crystal & case & method & work function Φ [eV] \\
\hline
Sr5Si4 & (010) film, about 7 Å thick, with La for the outermost Sr & r²SCAN & 3.30 \\